Calculated properties

We ran SOGGA11 on Al₆P₅As (space group P4̄m2) and found that its computed lowest direct band-gap energy E_dir is 1.025 eV.